When Ca3BaS (Pm-3m, cubic) is calculated with PBE, the calculated density is 2.461 g/cm³, the nearest-neighbor distance averaged over all atoms is 3.142 Å, the unit-cell parameter a is 5.803 Å and the mean Ba-site bond distance (CN = 12) is 4.103 Å. When Ce2SnO6 (P-3m1, trigonal) is calculated with PBEsol, the calculated density is 7.322 g/cm³, the nearest-neighbor distance averaged over all atoms is 2.252 Å, the unit-cell parameter a is 3.749 Å, the length of lattice vector c is 9.220 Å and the mean Sn-site bond distance (CN = 2) is 2.173 Å. When In2GaAlP4 (Pmm2, orthorhombic) is calculated with PBE, the calculated density is 3.980 g/cm³, the nearest-neighbor distance averaged over all atoms is 2.444 Å, the unit-cell parameter a is 4.044 Å, the unit-cell parameter b is 8.088 Å, the length of lattice vector c is 5.744 Å and the mean P-site bond distance (CN = 4) is 2.482 Å. When SnZnO2 (P3m1, trigonal) is calculated with PBEsol (remark: doubtful), the calculated density is 6.054 g/cm³. We ran PBE on cubic K2SnCl6 (Fm-3m) (+0.75% biaxial strain in the (001) plane) and found that its calculated density is 2.519 g/cm³, its nearest-neighbor distance averaged over all atoms is 2.723 Å, its minimum first-shell coordination distance d_min of Cl is 2.463 Å, its longest Cl–neighbour distance in the first coordination sphere is 2.470 Å and its (001) out-of-plane strain is -0.772 %. Measurements on unstrained K2SnCl6 (cubic, Fm-3m) find a density of 2.71 g/cm³. We ran PBE on MgZn2 (C2/m, monoclinic) and found that its calculated density is 5.076 g/cm³, its nearest-neighbor distance averaged over all atoms is 2.767 Å, its unit-cell parameter a is 10.69 Å, its unit-cell parameter b is 2.997 Å, its length of lattice vector c is 6.575 Å and its angle between the a and c axes of the conventional cell is 105.5 °. Measurements on MgZn2 (η', distorted Ni2In (B8_2) type, P21/m) find a density of 4.34 g/cm³ (density from lattice constants, precipitate in Al-Zn-Mg alloy, electron diffraction). When VCu2Ge (P4/mmm, tetragonal) is calculated with PBEsol, the calculated density is 8.244 g/cm³, the nearest-neighbor distance averaged over all atoms is 2.543 Å, the unit-cell parameter a is 3.596 Å, the length of lattice vector c is 3.903 Å and the mean Cu-site bond distance (CN = 12) is 2.617 Å. We ran PBEsol on CsRbPb2Cl6 (P4/mmm) and found that its calculated density is 3.984 g/cm³, its nearest-neighbor distance averaged over all atoms is 3.031 Å, its unit-cell parameter a is 5.601 Å, its length of lattice vector c is 11.23 Å and its mean Cl-site bond distance (CN = 2) is 2.803 Å. When TaSTe (F-43m, cubic) is calculated with PBE, the calculated density is 7.521 g/cm³, the nearest-neighbor distance averaged over all atoms is 2.595 Å, the unit-cell parameter a is 10.64 Å and the mean Ta-site bond distance (CN = 3) is 2.429 Å. We ran PBEsol on TaAgO3 (Pm-3m) and found that its calculated density is 9.164 g/cm³, its nearest-neighbor distance averaged over all atoms is 2.132 Å, its unit-cell parameter a is 3.937 Å and its mean Ta-site bond distance (CN = 12) is 2.784 Å. As measured, TaAgO3 (perovskite type) has a density of 9.244 g/cm³ (X-ray cell volume). We ran r2SCAN on Sr2HfZrO6 (P4/mmm, tetragonal) and found that its calculated density is 6.363 g/cm³, its nearest-neighbor distance averaged over all atoms is 2.233 Å, its unit-cell parameter a is 4.132 Å, its length of lattice vector c is 8.267 Å and its mean Zr-site bond distance (CN = 6) is 2.070 Å. We ran PBEsol on ZnCdCu4Si2Se8 (Pm) and found that its calculated density is 5.434 g/cm³, its nearest-neighbor distance averaged over all atoms is 2.352 Å, its unit-cell parameter a is 6.469 Å, its unit-cell parameter b is 7.845 Å, its length of lattice vector c is 6.745 Å and its angle between the a and c axes of the conventional cell is 90.06 °. When GePb6C (Pm, monoclinic) is calculated with PBEsol, the calculated density is 9.993 g/cm³, the nearest-neighbor distance averaged over all atoms is 2.563 Å, the unit-cell parameter a is 6.818 Å, the unit-cell parameter b is 3.544 Å, the length of lattice vector c is 9.574 Å and the angle between the a and c axes of the conventional cell is 107.5 °. When TaTe2 (Pa-3, cubic) is calculated with PBE+D3(BJ), the calculated density is 9.235 g/cm³, the nearest-neighbor distance averaged over all atoms is 2.792 Å, the unit-cell parameter a is 6.795 Å and the shortest interatomic distance involving Ta is 2.792 Å. In experiments on TaTe2 (monoclinic, C2/m), the density is 9.4 g/cm³ (298 K). We ran PBE on PbTi2HfO6 (P4/mmm, tetragonal) and found that its calculated density is 8.154 g/cm³, its nearest-neighbor distance averaged over all atoms is 2.095 Å, its unit-cell parameter a is 3.793 Å, its length of lattice vector c is 8.175 Å and its mean Pb-site bond distance (CN = 12) is 3.041 Å. We ran PBEsol on GeSi3 (P-3m1) and found that its calculated density is 3.140 g/cm³, its nearest-neighbor distance averaged over all atoms is 2.370 Å, its unit-cell parameter a is 3.871 Å, its length of lattice vector c is 12.79 Å and its mean Ge-site bond distance (CN = 4) is 2.394 Å.